Calculated properties

C on N's site next to Ca on Al's site in wurtzite AlN [P63mc] (charge +1, spin 1/2, about Cs symmetry, nucleus: Ca with 3 N at 2.17 to 2.23 Å and 1 C at 2.31 Å, part of the defect, 2.23 Å from the atom with the most spin) was studied in DD-PBE0 on HSE06 geometries (remark: this charge is never the stable one; the sign means little, as η is near 1), where its ⁴³Ca nuclear quadrupole coupling constant equals 5.44 MHz.